1. GaInO<sub>4</sub>Zn (R3m, #160), Si substitutional on O (SiO), site 3a, local environment Zn: 1, In: 3, mean bond length at the site 2.13 Å: r2SCAN meta-GGA silicon displacement from the lattice site in the +6 charge state 2.04 angstrom